Formula; System; Method; Remark; log10(k1/s⁻¹), forward step, T = 200 °C; log10(k1/s⁻¹), forward step, T = 300 °C; log10(k1/s⁻¹), forward step, T = 400 °C; log10 of the reverse rate constant in s⁻¹ at 300 °C, per site at unit coverages
dissociation of adsorbed CH₃OH into adsorbed CH₂OH and H on Ru(0001) at an EtCp precoverage of 1.3 nm⁻²; slab area 1.59 × 10⁻¹⁴ cm² per cell; harmonic transition-state theory on r2SCAN+rVV10//rev-vdW-DF2; the same calculation in rev-vdW-DF2 missed its lab check on clean surfaces' barriers; 5.6; 6.7; 7.5; 3.4
Mo(C₆H₆)(CO)₃* dissociation into Mo(C₆H₆)(CO)₂* and CO* on O-precovered Mo(110) (11.4 O/nm²); slab area 1.75 × 10⁻¹⁴ cm² per cell; harmonic transition-state theory on r2SCAN+rVV10//rev-vdW-DF2; "the same calculation in rev-vdW-DF2 missed its lab check on clean surfaces' barriers; the layer rearranges into a higher form than its reference, and a lower one may exist; the layer has a lower arrangement that the search missed"; 9.2; 9.8; 10.2; -0.2